When a Pt atom occupying a Pd lattice site (Pt$_\text{Pd}$) in AgPdSc (space group I4mm) (1 out of 9) is calculated with LDA, the density of electronic states g(E) within roughly 0.4 eV on either side of the Fermi level is 0.543 states/eV per atom. We ran PET-MAD-S 1.6 (machine-learned potential) on Hf substituting for Nb in TaNb2Mo5 (space group I4/mmm) (1 in 8) and found that its substitution energy is -0.01 eV. When the AuSn(110) surface (space group Pm$\bar{3}$m) (slab thickness = 9.9 Å) is calculated with MS0, the electron work function is 4.37 eV. We ran rVV10 on a neutral Se-on-Pb antisite defect (Se$_\text{Pb}$) in HPbSeBr (space group C2/m) (24-atom host supercell, chemical potentials taken from the elemental phases) and found that its formation enthalpy is 1.72 eV.